Simulation summary

[rev-vdW-DF2] Ge2SbGaTe5 (space group P3m1), -0.8% (0001) biaxial strain: lattice parameter a = 4.161 Å, cell length c = 16.92 Å, density ρ = 6.379 g/cm3, mean NN distance = 2.920 Å, shortest Te nearest-neighbour distance = 2.772 Å, largest Te–ligand distance in the first coordination shell = 3.178 Å
[r2SCAN] Al3BiAsSb (space group P3m1): bulk modulus B = 56 GPa
[r2SCAN] LiMnF3 (space group R-3) (remark: not the ground state; doubtful: it includes the strain energy of another functional's geometry): total-energy difference E − E_Pccn = 14.84 meV atom⁻¹
[rVV10] alpha-tin monoxide: lattice parameter a = 3.890 Å, cell length c = 4.946 Å, density ρ = 5.977 g/cm3, mean NN distance = 2.267 Å, shortest O nearest-neighbour distance = 2.267 Å, largest O–ligand distance in the first coordination shell = 2.267 Å [measured: a = 3.802, c = 4.836 Å (tetragonal), density = 6.446 g/cm³ (tetragonal, 273 K)]